formula	space group	case	functional	remark	result
Mo2 S3 Te1	Imm2	-0.8% uniaxial strain parallel to [100]	PBE+D3(BJ)	-	lattice constant a 3.203 Å; lattice constant b 25.69 Å; lattice constant c 5.562 Å; density 6.033 g/cm³; mean distance to the nearest neighbour 2.450 Å; shortest distance from S to its first shell of neighbours 2.386 Å
C1 Ge1 Si1 Sn1	Pmn21	-2% uniaxial strain parallel to [001]	DFT (PBEsol)	-	lattice constant a 3.751 Å; lattice constant b 7.448 Å; lattice constant c 5.166 Å; density 5.326 g/cm³; mean distance to the nearest neighbour 2.074 Å; shortest distance from C to its first shell of neighbours 1.876 Å
Na1 O6 Y1 Zr2	Amm2	-	DFT (PBE)	-	lattice constant a 8.283 Å; lattice constant b 5.741 Å; lattice constant c 5.999 Å; density 4.544 g/cm³; mean distance to the nearest neighbour 2.091 Å
SnReSe2Te2	Pm	at 1.5 GPa	r2SCAN+rVV10	-	lattice constant a 5.915 Å; lattice constant b 3.476 Å; lattice constant c 7.265 Å; density 8.021 g/cm³; mean distance to the nearest neighbour 2.599 Å; shortest distance from Sn to its first shell of neighbours 2.756 Å
Li6SbBi	R-3m	-	DFT (r2SCAN)	-	lattice constant a 4.671 Å; lattice constant c 22.88 Å; density 4.290 g/cm³; longest distance from Li to its first shell of neighbours 2.901 Å
Cu1 Ge1 O2	P4/nmm	-	DFT (PBE)	-	lattice constant a 3.785 Å; lattice constant c 8.162 Å; density 4.776 g/cm³; mean distance to the nearest neighbour 2.045 Å; shortest distance from Cu to its first shell of neighbours 1.965 Å; longest distance from Cu to its first shell of neighbours 1.965 Å
PbFePO5	C2/m	-	PBE+U	-	lattice constant a 10.81 Å; lattice constant b 5.415 Å; lattice constant c 7.350 Å; β of the conventional cell 102.4 °
Mn1 O4 Ru1	Cmmm	-	DFT (PBE)	doubtful	lattice constant a 6.349 Å; lattice constant b 6.441 Å; lattice constant c 2.958 Å; density 6.040 g/cm³; mean distance to the nearest neighbour 1.918 Å